| Formula | Symmetry | System | Functional | Rigid decohesion energy at an opening of 0.25 Å [J/m^2] | Rigid decohesion energy at an opening of 0.45 Å [J/m^2] | Rigid decohesion energy at an opening of 0.49 Å [J/m^2] | Rigid decohesion energy at an opening of 0.65 Å [J/m^2] | Rigid decohesion energy at an opening of 0.9 Å [J/m^2] | Rigid decohesion energy at an opening of 1.4 Å [J/m^2] |
|---|---|---|---|---|---|---|---|---|---|
| aluminum (Al) | Fm-3m | (111) cleavage with Zn replacing Al atoms at the fracture plane, Γ_Zn = 3.63 nm⁻² (1 per 4 primitive 2D cells), cell charge q = 0, cleaved between atomic planes spaced by 2.30 Å | DFT-r2SCAN | 0.161 | 0.408 | 0.461 | 0.669 | 0.954 | 1.346 |